## orthorhombic perovskite strontium zirconate(100) surface [Pnma, No. 62], 11.6 Å film
GGA-PBE results
electron affinity (EA): 2.19 eV

## Si4H, two-dimensional (2D) nanosheet, with Br for the outermost H
GGA-PBE results
electron affinity (EA): 4.48 eV

## LaZnSbO(100) surface [P4/nmm, No. 129], 6.3 Å film
HSEsol results
remark: doubtful: the step to a band edge, which was taken from another method's bands, may not hold here
electron affinity (EA): 2.56 eV

## In2NP(11-20) surface [P3m1, No. 156], 3.8 Å film
LDA results
electron affinity (EA): 4.05 eV

## BaBiO2Cl [Cmcm], (100) surface, 11.6 Å film
LDA results
electron affinity (EA): 4.43 eV

## ZrSiC2 [R3m], (11-20) surface, 9.9 Å film
GGA-PBE results
electron affinity (EA): 2.86 eV

## BeHgZnTe3 [Cm], (010) surface, 6.4 Å film
PW91 results
electron affinity (EA): 3.70 eV

## antimony selenide [Pnma, No. 62], two-dimensional (2D) nanosheet, 1 layer
vdW-DF-cx results
electron affinity (EA): 4.33 eV
expt.: Sb2Se3 (Pnma): electron affinity 4.15 eV

## WMoSe4 [Pmmn, No. 59], two-dimensional (2D) nanosheet, 2 layers
PBE+D3(BJ) results
electron affinity (EA): 3.84 eV

## BaPbH6(11-20) surface [R-3m, No. 166], 3.6 Å film
GGA-PBEsol results
electron affinity (EA): 3.57 eV

## alpha-cristobalite germanium dioxide(100) surface, 9.9 Å film
r²SCAN results
electron affinity (EA): 4.85 eV

## CaPbB4C4(100) surface [I422, No. 97], 5.4 Å film
GGA-PBE results
electron affinity (EA): 3.86 eV